With DFT-PBEsol, we obtain for antipolar Pbca-HfO₂ with 6.25% of the host cations replaced by silicon (clamped to the polar phase's (001) plane at +3% biaxial strain, in its own lowest orientation, one quasi-random Hf30Si2O64 cell) (remark: not checked against measurements) a shortest axis of the pseudocubic unit cell of 4.866 Å, an intermediate pseudocubic lattice parameter of 5.137 Å and a largest of the three pseudocubic cell lengths of 5.423 Å.
With DFT (r2SCAN), we obtain for Hf₀.₅Zr₀.₅O₂ in the tetragonal P42/nmc structure with Tb replacing 12.5% of the cations, charge-balanced by vacancies on 3.12% of the O sites (stress-free, one quasi-random Hf14Zr14Tb4O62 cell) (remark: not checked against measurements; the tetragonal cell is distorted, and is tetragonal only on average; nearer to cubic than to tetragonal) a shortest axis of the pseudocubic unit cell of 5.132 Å, an intermediate pseudocubic lattice parameter of 5.145 Å and a largest of the three pseudocubic cell lengths of 5.152 Å.
Calculations on non-polar orthorhombic (Pbcn) HfO2 with Y on 6.25% of the cation sites, compensating vacancies on 1.56% of the O sites and uncompensated vacancies on 1.56% of the O sites (stress-free, one quasi-random Hf30Y2O62 cell) with DFT-PBEsol (remark: not checked against measurements; an electronic state is unsure) yield a shortest axis of the pseudocubic unit cell of 4.939 Å, an intermediate pseudocubic lattice parameter of 5.201 Å and a largest of the three pseudocubic cell lengths of 5.691 Å.
With DFT (LDA), we obtain for ZrO₂ in the centrosymmetric, antipolar orthorhombic Pbca structure (clamped to the polar phase's (111) plane at +1% biaxial strain, in its own lowest orientation) (remark: not checked against measurements) a shortest axis of the pseudocubic unit cell of 5.018 Å, an intermediate pseudocubic lattice parameter of 5.049 Å and a largest of the three pseudocubic cell lengths of 5.233 Å.